First-principles data

| Crystal | Symmetry | Theory | Result |
|---|---|---|---|
| monoclinic RbEr(SeO3)Cl2 | P2_1/c, #14 | r2SCAN | Bader partial charge averaged over Rb sites 0.89 e; Bader partial charge averaged over Er sites 2.24 e; Bader partial charge averaged over Se sites 2.10 e; Bader partial charge averaged over Cl sites -0.79 e; Bader partial charge averaged over O sites -1.22 e |
| trigonal K3AcNb2O8 | P-3m1, #164 | r2SCAN | Bader partial charge averaged over K sites 0.87 e; Bader partial charge averaged over Ac sites 2.33 e; Bader partial charge averaged over Nb sites 2.66 e; Bader partial charge averaged over O sites -1.28 e |
| tetragonal Ca6ZnAl | I4/mmm, #139 | r2SCAN | Bader partial charge averaged over Ca sites 0.70 e; Bader partial charge averaged over Zn sites -1.87 e; Bader partial charge averaged over Al sites -2.35 e |
| cubic La12Ni6Sn | Im-3, #204 | r2SCAN | Bader partial charge averaged over La sites 0.90 e; Bader partial charge averaged over Ni sites -1.39 e; Bader partial charge averaged over Sn sites -1.94 e |
| monoclinic Ca2Pd2Sn | C2/c, #15 | r2SCAN | Bader partial charge averaged over Ca sites 1.38 e; Bader partial charge averaged over Pd sites -1.14 e; Bader partial charge averaged over Sn sites -0.48 e |
| La3CuAu2In3 | P-62m | r2SCAN | Bader partial charge averaged over La sites 1.49 e; Bader partial charge averaged over Cu sites -0.65 e; Bader partial charge averaged over Au sites -1.48 e; Bader partial charge averaged over In sites -0.29 e |
| Ni3IrSb8 | P2/m | r2SCAN | Bader partial charge averaged over Ni sites -0.29 e; Bader partial charge averaged over Ir sites -0.91 e; Bader partial charge averaged over Sb sites 0.22 e |
| triclinic Pt2Au13 | P-1, #2 | r2SCAN | Bader partial charge averaged over Pt sites -0.10 e; Bader partial charge averaged over Au sites 0.02 e |